Calculated properties

Compound, Symmetry, Theory, Result
Ni3CuGa2 intermetallic, #164, r2SCAN meta-GGA, imaginary part of the interband dielectric function at 3 eV 7.4; imaginary part of the interband dielectric function at 5 eV 9.1
TaIrCu intermetallic, #44, r2SCAN meta-GGA, imaginary part of the interband dielectric function at 0.5 eV 10; imaginary part of the interband dielectric function at 0.75 eV 13; imaginary part of the interband dielectric function at 1 eV 16; imaginary part of the interband dielectric function at 1.25 eV 28; imaginary part of the interband dielectric function at 1.5 eV 26; imaginary part of the interband dielectric function at 2 eV 17
TaRhPt2, P4/mmm, r2SCAN meta-GGA, imaginary part of the interband dielectric function at 3 eV 34; imaginary part of the interband dielectric function at 5 eV 9.9
WMoRh2 intermetallic, #25, r2SCAN meta-GGA, imaginary part of the interband dielectric function at 0.5 eV 37; imaginary part of the interband dielectric function at 0.75 eV 33; imaginary part of the interband dielectric function at 1 eV 32; imaginary part of the interband dielectric function at 1.25 eV 33; imaginary part of the interband dielectric function at 1.5 eV 34; imaginary part of the interband dielectric function at 2 eV 29
Ti2SbS6, #12, r²SCAN+rVV10, imaginary part of the interband dielectric function at 3 eV 4.3; imaginary part of the interband dielectric function at 5 eV 10
V2W3 intermetallic, #2, r2SCAN meta-GGA, imaginary part of the interband dielectric function at 0.5 eV 89; imaginary part of the interband dielectric function at 0.75 eV 47; imaginary part of the interband dielectric function at 1 eV 35; imaginary part of the interband dielectric function at 1.25 eV 31; imaginary part of the interband dielectric function at 1.5 eV 29; imaginary part of the interband dielectric function at 2 eV 24
Y2AgAu intermetallic, #225, r2SCAN meta-GGA, imaginary part of the interband dielectric function at 0.5 eV 71; imaginary part of the interband dielectric function at 0.75 eV 49; imaginary part of the interband dielectric function at 1 eV 22; imaginary part of the interband dielectric function at 1.25 eV 9.9; imaginary part of the interband dielectric function at 1.5 eV 5.9; imaginary part of the interband dielectric function at 2 eV 5.5
La2Mg3Ag2 intermetallic, #12, r2SCAN meta-GGA, imaginary part of the interband dielectric function at 0.5 eV 77; imaginary part of the interband dielectric function at 0.75 eV 59; imaginary part of the interband dielectric function at 1 eV 43; imaginary part of the interband dielectric function at 1.25 eV 28; imaginary part of the interband dielectric function at 1.5 eV 21; imaginary part of the interband dielectric function at 2 eV 14
IrCu4Zn3 intermetallic, #71, r2SCAN meta-GGA, imaginary part of the interband dielectric function at 0.5 eV 82; imaginary part of the interband dielectric function at 0.75 eV 48; imaginary part of the interband dielectric function at 1 eV 38; imaginary part of the interband dielectric function at 1.25 eV 27; imaginary part of the interband dielectric function at 1.5 eV 20; imaginary part of the interband dielectric function at 2 eV 18
Ti2NbMo intermetallic, #216, r2SCAN meta-GGA, imaginary part of the interband dielectric function at 0.5 eV 45; imaginary part of the interband dielectric function at 0.75 eV 41; imaginary part of the interband dielectric function at 1 eV 30; imaginary part of the interband dielectric function at 1.25 eV 27; imaginary part of the interband dielectric function at 1.5 eV 24; imaginary part of the interband dielectric function at 2 eV 21
Ti3CoZn2 intermetallic, #123, r2SCAN meta-GGA, imaginary part of the interband dielectric function at 0.5 eV 27; imaginary part of the interband dielectric function at 0.75 eV 30; imaginary part of the interband dielectric function at 1 eV 33; imaginary part of the interband dielectric function at 1.25 eV 29; imaginary part of the interband dielectric function at 1.5 eV 23; imaginary part of the interband dielectric function at 2 eV 20
zirconium nickel phosphide (ZrNiP), #194, r2SCAN meta-GGA, imaginary part of the interband dielectric function at 0.5 eV 21; imaginary part of the interband dielectric function at 0.75 eV 13; imaginary part of the interband dielectric function at 1 eV 15; imaginary part of the interband dielectric function at 1.25 eV 23; imaginary part of the interband dielectric function at 1.5 eV 15; imaginary part of the interband dielectric function at 2 eV 15